{"formula": "gaseous Sb(SMe)3⁻", "case": "doublet, anion of: tris(methanethiolato)antimony", "xc": "ωB97X-D3(BJ)", "Hirshfeld charge on the Sb atom [e]": 0.07, "least positive Hirshfeld charge on one methanethiolato ligand [e]": -0.41, "most positive Hirshfeld charge on one methanethiolato ligand [e]": -0.26, "Hirshfeld spin population on the Sb atom": 0.62, "lowest Hirshfeld spin population on one methanethiolato ligand": 0.07, "highest Hirshfeld spin population on one methanethiolato ligand": 0.18}